Calculated properties

Q: What does a mean-field microkinetic model on rev-vdW-DF2 (worse than guessing on published processes) give for thermally activated (plasma-free) ALD of TiN on TiN(100) exposing both N and Ti, half-cycles in the order TiCl₄, NH₃ (doses: 10 Pa for 2 s then 100 Pa for 10 s, with 5 s purges) (remark: this model missed its lab check; the model lacks some of a nitride's states, so a lack of growth may be false; whether it grows is reversed if a metal atom can join or leave the film with one halogen; no growth of TiN; that may be false, as this functional puts deposition too far uphill)?
A: The net growth per cycle (GPC) of N at 400 °C is 0.00 atoms/nm² and the net growth per cycle (GPC) of Ti at 400 °C is 0.00 atoms/nm².